Simulation summary

compound, symmetry, measured, theory, calculated band gap [eV]
rhombohedral Ba6MoWO12 (barium molybdenum tungsten oxide), "R-3, no. 148", -, HSE06 hybrid DFT, 3.83
tetragonal Pd4Se (palladium selenide), "P-42_1c, no. 114", "band gap = 0 eV (a metal, no gap)", HSE06 hybrid DFT, 0.00